First-principles data

* ZrPtGa2 (Pnma): HSE06 hybrid DFT density of states within about 0.4 eV of the Fermi level 0.172 states/eV per atom
* CaMgV4O10 (Amm2): r2SCAN+D3(BJ) largest spin moment on one atom 0.784 μB
* Cu2SnCl6 (R-3): PET-OMat-S+D3(BJ) (machine-learned potential) (remark: without LO-TO splitting) top optical phonon 288 cm-1
* AgSnCl3 (R-3), (10-10) surface, 4.1 Å film: MGGAC ionization energy 6.7 eV